| Compound | Symmetry | Method | Result |
|---|---|---|---|
| sodium germanide | #15 | r2SCAN | hole effective mass along b 0.30 m₀; hole mass 4° off [101] 1.6 m₀; effective mass of holes in the [10−1] direction 12 m₀ |
| VTaSe4 | #12 | r²SCAN+rVV10 | plasma frequency ω_p 1.11 eV; v_F,rms 2.41 ×10⁵ m/s; ρ·λ 109 ×10⁻¹⁶ Ω m²; lowest Drude plasma frequency 0.49 eV; maximum plasma frequency 1.34 eV; resistivity scaling figure of merit ρλ for the best axis 74.4 ×10⁻¹⁶ Ω m² |
| AlCo5Mg2B2 | #127 | r2SCAN | unscreened Drude plasma energy 3.50 eV; smallest principal value of unscreened ħω_p 2.59 eV; lowest volume plasmon energy E_p 16.28 eV; LSPR quality factor −ε′/ε″ (λ = 633 nm) 0.02; solar absorptivity of the opaque material 46 %; VLT (10 nm film) 32 % |
| Ir2RuLa6Br3 | #12 | r²SCAN+rVV10 | Re ε_r at 633 nm wavelength 6.2; imaginary part of the relative permittivity at 633 nm 9.9 |
| TiInSe2 | #160 | r2SCAN | average In Bader charge 0.40 e; average Ti Bader charge 1.66 e; average Se Bader charge -1.03 e |
| RuMnSi | #62 | r2SCAN | atomic volume 14.0 Å³ per atom |
| HfZr2Ni3Al3 | Amm2 | r2SCAN | bulk modulus B 151 GPa |
| SnGa2I6 | #146 | r²SCAN+rVV10 shifted to the HSE06 gap | n_⊥c (λ = 589 nm) 2.54; refractive index along the c axis at 589 nm 2.57 |